Formula; Case; Theory; Nearest-neighbour Al_ads–Ni_surf distance [Å]; Minimum Al-Al bond length between adsorbate and surface [Å]; Maximum Al-C bond length within the adsorbate [Å]
adsorbed Al(CH3)3 on the Al/Ni-terminated (110) surface of NiAl at a cyclopentadienyl precoverage of 1.8 nm⁻²; lateral cell area: 1.64 nm²; rev-vdW-DF2; 2.71; 3.17; 2.02